DFT results

barium platinum arsenide (Ba2PtAs2) in #12 by r2SCAN+rVV10 -> permittivity at 633 nm (ε1) 5.4, permittivity at 633 nm (ε2) 10
BaPt2Sn2 in P21/m by DFT-r2SCAN -> permittivity at 633 nm (ε1) -9.8, permittivity at 633 nm (ε2) 16
Ca2InAl in P4/mmm by DFT-r2SCAN -> permittivity at 633 nm (ε1) -8.3, permittivity at 633 nm (ε2) 15
CuNi5S8 in F-43m by DFT-r2SCAN -> permittivity at 633 nm (ε1) -2.7, permittivity at 633 nm (ε2) 17
ScHfZrCu intermetallic in #99 by DFT-r2SCAN -> permittivity at 633 nm (ε1) -2.9, permittivity at 633 nm (ε2) 16
ScIr2Ga7 intermetallic in #139 by DFT-r2SCAN -> permittivity at 633 nm (ε1) -1.6, permittivity at 633 nm (ε2) 15
thallium manganese sulfide (TlMn3S6) in #164 by r2SCAN+rVV10 -> permittivity at 633 nm (ε1) 5.8, permittivity at 633 nm (ε2) 14
UCoGa5 intermetallic in #123 by DFT-r2SCAN -> permittivity at 633 nm (ε1) 5.2, permittivity at 633 nm (ε2) 27
Sc5Mg2Rh2Pt intermetallic in #127 by DFT-r2SCAN -> permittivity at 633 nm (ε1) -5.8, permittivity at 633 nm (ε2) 16
calcium lanthanum palladium phosphide (CaLaPd2P2) in #194 by DFT-r2SCAN -> permittivity at 633 nm (ε1) 3.6, permittivity at 633 nm (ε2) 10
Ag2CuSn intermetallic in #216 by DFT-r2SCAN -> permittivity at 633 nm (ε1) -1.7, permittivity at 633 nm (ε2) 28
Zr3MoAl8 intermetallic in #160 by DFT-r2SCAN -> permittivity at 633 nm (ε1) 6.9, permittivity at 633 nm (ε2) 25
V2Mo3Al intermetallic in #12 by DFT-r2SCAN -> permittivity at 633 nm (ε1) 1.2, permittivity at 633 nm (ε2) 30
palladium copper boride (Pd3Cu3B) in #227 by DFT-r2SCAN -> permittivity at 633 nm (ε1) -3.1, permittivity at 633 nm (ε2) 21
CaHf4Rh5 intermetallic in #123 by DFT-r2SCAN -> permittivity at 633 nm (ε1) -2.9, permittivity at 633 nm (ε2) 11
Zr3Ni3Ga8 intermetallic in #12 by DFT-r2SCAN -> permittivity at 633 nm (ε1) 7.2, permittivity at 633 nm (ε2) 24
HfSi2 in P6222 by DFT-r2SCAN -> permittivity at 633 nm (ε1) 8.5, permittivity at 633 nm (ε2) 21
TaNbPt14 intermetallic in #123 by DFT-r2SCAN -> permittivity at 633 nm (ε1) -12, permittivity at 633 nm (ε2) 37
Pd5Cu2Al in Pbam by DFT-r2SCAN -> permittivity at 633 nm (ε1) -8.2, permittivity at 633 nm (ε2) 17
strontium zinc silicide (Sr2Zn2Si3) in #63 by DFT-r2SCAN -> permittivity at 633 nm (ε1) 12, permittivity at 633 nm (ε2) 16
La3Ga8Al3 intermetallic in #71 by DFT-r2SCAN -> permittivity at 633 nm (ε1) -9.2, permittivity at 633 nm (ε2) 28
Sr3Ag7Al2 intermetallic in #166 by DFT-r2SCAN -> permittivity at 633 nm (ε1) -15, permittivity at 633 nm (ε2) 10
TiCuSiP in #129 by DFT-r2SCAN -> permittivity at 633 nm (ε1) 5.2, permittivity at 633 nm (ε2) 21
Ag6Zn6Ga intermetallic in #191 by DFT-r2SCAN -> permittivity at 633 nm (ε1) -23, permittivity at 633 nm (ε2) 21
Sc4Ru2PdSn intermetallic in #166 by DFT-r2SCAN -> permittivity at 633 nm (ε1) 2.3, permittivity at 633 nm (ε2) 11
BaCu intermetallic in #194 by r2SCAN+rVV10 -> permittivity at 633 nm (ε1) -9.8, permittivity at 633 nm (ε2) 9.1
Y4Rh2IrCu intermetallic in #123 by DFT-r2SCAN -> permittivity at 633 nm (ε1) -4.9, permittivity at 633 nm (ε2) 9.3
titanium aluminum tin nitride (Ti4AlSnN2) in #187 by DFT-r2SCAN -> permittivity at 633 nm (ε1) 4.8, permittivity at 633 nm (ε2) 21
magnesium ruthenium iridium silicide (Mg4RuIrSi2) in #187 by DFT-r2SCAN -> permittivity at 633 nm (ε1) 1.3, permittivity at 633 nm (ε2) 11
YFe2B2C in #139 by DFT-r2SCAN -> permittivity at 633 nm (ε1) 1.5, permittivity at 633 nm (ε2) 20
yttrium nickel zinc phosphide (Y2Ni4ZnP3) in #115 by DFT-r2SCAN -> permittivity at 633 nm (ε1) 0.93, permittivity at 633 nm (ε2) 12
Au2HfAl intermetallic in #225 by DFT-r2SCAN -> permittivity at 633 nm (ε1) -5.3, permittivity at 633 nm (ε2) 24